DFT results

With r²SCAN+rVV10, we obtain for francium americium selenide (FrAmSe2) (R-3m, No. 166) a nearest neighbours (Am–Se) of 2.94 Å and a nearest neighbours (Fr–Se) of 3.67 Å.
With r²SCAN+rVV10, we obtain for Sc2HCl3 (C2/m) a nearest neighbours (Sc–H) of 2.02 Å and a nearest neighbours (Sc–Cl) of 2.49 Å.